DFT results

According to DFT (HSE06), V2CuO6 (No. 2) has a band gap of the HSE06 run from which G0W0 starts of 3.46 eV.

At the DFT (HSE06) level, MoV3O6 (No. 146) shows a band gap of the HSE06 run from which G0W0 starts of 1.95 eV.

According to DFT (HSE06), VIn3O6 (No. 148) has a band gap of the HSE06 run from which G0W0 starts of 1.54 eV.

According to DFT (HSE06), ZnNi4O8 (R-3m) has a band gap of the HSE06 run from which G0W0 starts of 1.50 eV.

At the DFT (HSE06) level, MnSiF6 (No. 148) (start: HSE06) shows a band gap of the HSE06 run from which G0W0 starts of 6.86 eV.

According to DFT (HSE06), FeO (No. 15) (start: HSE06) has a band gap of the HSE06 run from which G0W0 starts of 2.28 eV.

At the DFT (HSE06) level, WV2O6 (No. 136) shows a band gap of the HSE06 run from which G0W0 starts of 2.22 eV.

At the DFT (HSE06) level, Fe2GeO4 (No. 227) (start: HSE06) shows a band gap of the HSE06 run from which G0W0 starts of 2.17 eV.